1. reaction Ni(acac)* → Ni* + acac* on Ni(111), acac: acetylacetonate: optB88-vdW//rev-vdW-DF2 (remark: this method puts whole depositions too far uphill) ΔE of reaction with adsorbates at infinite separation 0.48 eV
2. the reaction SiH3SiH2SiH2* → SiH3SiH2* + SiH2* on Si-terminated Mo5Si3(110): RPBE//rev-vdW-DF2 (remark: not checked against measurements; a bond is so stretched that an adsorbate may be little more than its pieces) ΔE of reaction with adsorbates at infinite separation -0.65 eV
3. fluorinated rutile TiO2(110), with 5.2 terminal F and 5.2 bridging F per nm², etch step *TiF + *O + HF(g) + HF(g) → *TiF-F + *O-H + HF(g) (HF splitting its H-F bond over TiF and O, with a second HF as the proton's relay), 1.15 nm² cell: r²SCAN+rVV10 (remark: not checked against measurements; other bonds change too; sensitive to the slab's thickness; the surface is metastable, as it has a lower form) energy of reaction at the most favorable site found, from isolated reactants to desorbed products 0.07 eV
4. CH3CNCH3* → CH3CNCH2* + H* on Ni/Si-terminated NiSi(111): optB88-vdW//rev-vdW-DF2 (remark: not checked against measurements) ΔE of reaction with adsorbates at infinite separation 0.11 eV
5. β-Si3N4(0001) with 6.0 Cl and 6.0 NH per nm², reaction aniline → NHPh* + H* (by N-H scission, opening one of the surface's Si-N bonds), 1.50 nm² cell: HSE06-D3(BJ)//r²SCAN+rVV10 (remark: not checked against measurements) reaction energy with the products still adsorbed, referenced to the separated reactants 0.94 eV
6. Si0.5Ge0.5(100)-(2×1), with one Cl on each dimer atom, reaction GeH4 → GeH3* + H*, 1.22 nm² cell: optB88-vdW//r²SCAN+rVV10 (remark: not checked against measurements; one random arrangement of the alloy) reaction energy with the products still adsorbed, referenced to the separated reactants 0.30 eV
7. α-cristobalite SiO2(101) at a single-silanol coverage of 4.9 groups/nm², etch step (*CH2)(*O)2SiF + HF(g) + NH3(g) → (*CH2)(*O)SiF2 + *OH + NH3(g) (HF breaking the Si-O back bond, with NH3 as the proton's relay; CH2 in place of one of the site's O neighbours), simulation cell of 1.63 nm²: rev-vdW-DF2//r²SCAN+rVV10 (remark: not checked against measurements) overall reaction energy (isolated reactants to isolated products) 0.27 eV, energy of reaction for the most favourable site examined, with reactants and products at infinite separation -0.33 eV, energy of reaction from infinitely separated reactants to surface-bound products prior to desorption -0.35 eV
8. hydroxylated m-ZrO2(-111) surface (4.5 bridging OH/nm²), reaction O-H* + Ru(tmm)(CO)3 → O-Ru(CO)3(tmm·H)* (Ru(tmm)(CO)3 = tricarbonyl(trimethylenemethane)ruthenium) at a full inhibitor layer of butanethiol (bound by BuSH + OH* → C4H9S* + H2O; 3.0 per nm²), A = 1.33 nm² per cell: rev-vdW-DF2//r²SCAN+rVV10 (remark: not checked against measurements; other bonds change too) reaction energy with the products still adsorbed, referenced to the separated reactants 0.17 eV